Simulation summary

Crystal, Case, Method, Remark, Zr-91 spin-dipolar hyperfine constant A_dip (A∥ = A_iso + 2A_dip) [MHz]
m-ZrO2, "Au_Zr center, charge +2, spin 1/2, about C1 symmetry, nucleus: Zr with 7 O at 2.03 to 2.28 Å, 2.17 Å from the atom with the most spin", r²SCAN on HSE06 geometries, the isotropic part lacks core polarization; in a test radical the isotropic part was over 25% off the all-electron value, -0.35